compound, symmetry, case, method, remark, defect formation energy [eV]
Sn3Pt2RhLa3, "P31m, #157", "neutral vacant tin site, 27-atom cell, from the pure elements", r2SCAN+SOC, doubtful: it includes the strain energy of another functional's geometry, 2.35
FeTa4P, "P4/mcc, #124", "neutral vacant iron site, 24-atom cell, from the pure elements", hybrid DFT (HSE06), doubtful: it includes the strain energy of another functional's geometry, 1.46
SnRhLu, "P31m, #157", "neutral lutetium on the rhodium site (next to 6 Lu and 3 Sn), 27-atom cell, from the pure elements", DFT (r2SCAN), -, 2.75
paraelectric SbSI, Pnma, "neutral Sb interstitial, 24-atom cell, from the pure elements", r2SCAN+rVV10, -, 3.09